DFT results

Task: estimate the r²SCAN result for tetragonal RuPd$_{12}$Pt$_{3}$ (P4/mmm, #123).
Answer: states at the Fermi level 1.31 per eV per atom

Q: What does r²SCAN give for tetragonal Sc$_{4}$ZrCo (P4/mmm, #123)?
A: The states at the Fermi level is 1.00 per eV per atom.

Q: What does r²SCAN give for monoclinic Sr$_{4}$Pt$_{2}$Zn$_{3}$ (C2/m, #12)?
A: The states at the Fermi level is 0.54 per eV per atom.

Task: estimate the r²SCAN result for tetragonal La$_{2}$Cu$_{4}$ZnSi$_{3}$ (P-4m2, #115).
Answer: states at the Fermi level 0.39 per eV per atom

Task: estimate the r²SCAN result for Sc3CSeF (P21/m).
Answer: states at the Fermi level 0.48 per eV per atom

Task: estimate the r²SCAN result for Ta6NbAl (Cmmm).
Answer: states at the Fermi level 1.02 per eV per atom

Task: estimate the r²SCAN result for ZrTi2NiPd3As4 (Pm).
Answer: states at the Fermi level 0.14 per eV per atom

Task: estimate the r²SCAN result for Mn4Co5Zn (P4/mmm).
Answer: states at the Fermi level 0.76 per eV per atom

Task: estimate the r²SCAN result for FeRhAs (P21/m).
Answer: states at the Fermi level 0.25 per eV per atom

Task: estimate the r²SCAN result for monoclinic LaPdCuSn$_{2}$ (P2$_{1}$/m, #11).
Answer: states at the Fermi level 0.43 per eV per atom

Q: What does r²SCAN give for Sr2PdCu4Si3 (P-4m2)?
A: The states at the Fermi level is 0.40 per eV per atom.

Task: estimate the r²SCAN result for tetragonal LaRh$_{2}$PdB (P4/mmm, #123).
Answer: states at the Fermi level 0.13 per eV per atom

Task: estimate the r²SCAN result for cubic V$_{2}$MnRu (Fm-3m, #225).
Answer: states at the Fermi level 0.76 per eV per atom

Task: estimate the r²SCAN result for monoclinic Ni$_{2}$Al$_{9}$ (P2$_{1}$/c, #14).
Answer: states at the Fermi level 0.34 per eV per atom

Q: What does r²SCAN give for monoclinic Am$_{2}$O$_{2}$I (C2/m, #12)?
A: The states at the Fermi level is 0.41 per eV per atom.

Task: estimate the r²SCAN result for monoclinic Sr$_{2}$Ga$_{3}$Si$_{2}$ (C2/m, #12).
Answer: states at the Fermi level 0.35 per eV per atom

Q: What does r²SCAN give for monoclinic Fe$_{2}$Pd$_{5}$Pt$_{4}$ (P2/m, #10)?
A: The states at the Fermi level is 0.88 per eV per atom.

Task: estimate the r²SCAN result for TiAu4 (Immm).
Answer: states at the Fermi level 0.44 per eV per atom

Task: estimate the r²SCAN result for ScNbRuRh (F-43m).
Answer: states at the Fermi level 0.77 per eV per atom

Q: What does r²SCAN give for Sr2MgAg3Sn4 (P-4m2)?
A: The states at the Fermi level is 0.41 per eV per atom.

Task: estimate the r²SCAN result for rhombohedral Zr$_{2}$MnIr$_{3}$ (R-3m, #166).
Answer: states at the Fermi level 0.82 per eV per atom

Task: estimate the r²SCAN result for hexagonal Sc$_{3}$Ir$_{2}$PdSn$_{3}$ (P-62m, #189).
Answer: states at the Fermi level 0.18 per eV per atom

Q: What does r²SCAN give for orthorhombic Rh$_{3}$Te$_{2}$ (Ibam, #72)?
A: The states at the Fermi level is 0.67 per eV per atom.

Q: What does r²SCAN give for orthorhombic NbV$_{5}$W$_{6}$ (Immm, #71)?
A: The states at the Fermi level is 0.79 per eV per atom.